a free-standing (101) film of 8 cation layers cut from polar orthorhombic (Pca21) ZrO2, polar axis c, with 1 × (O added as a peroxide) on each face per 37 Å² cell by r²SCAN+rVV10 (remark: not checked against measurements; it may have no barrier to the lower form; only metastable) -> mean bond distance from O to its 3 nearest-neighbor cations at the surface the polarization points away from 2.15 angstrom, average Bader charge of O bonded to 3 cations at the negative polar face -1.29 e, mean bond length of peroxide O bound to 1 cation (at the polarization's negative face) 2.00 Å, mean Bader charge of peroxide O bound to 1 cation (at the polarization's negative face) -0.57 e, mean bond length of peroxide O bound to 2 cations (at the polarization's negative face) 2.24 Å, mean Bader charge of peroxide O bound to 2 cations (at the polarization's negative face) -0.70 e